When NpCs2Br5Cl (space group No. 107) is calculated with r2SCAN+rVV10, the mh* (ab plane) is 27 m_0 and the hole mass parallel to the c-axis is 16 m_0.
When FePt5P (space group P4/mmm) is calculated with DFT (r2SCAN), the intraband plasma frequency is 2.14 eV, the rms Fermi velocity ⟨v_F²⟩^(1/2) is 3.11 ×10⁵ m/s, the bulk resistivity × electron mean free path is 39.8 ×10⁻¹⁶ Ω m², the plasma frequency along the direction where it is lowest is 2.07 eV, the maximum Drude plasma frequency is 2.28 eV and the resistivity–mean free path product along the best axis is 38.7 ×10⁻¹⁶ Ω m².
When Pt2NiCa (space group No. 166) is calculated with DFT (r2SCAN), the calculated band-gap energy (incl. SOC) is 0.00 eV.
When FeTi5Sb3 (space group No. 193) is calculated with DFT (r2SCAN), the magnetic moment at the Fe site is 2.51 μ_B and the magnetic moment at the Sb site is 0.04 μ_B.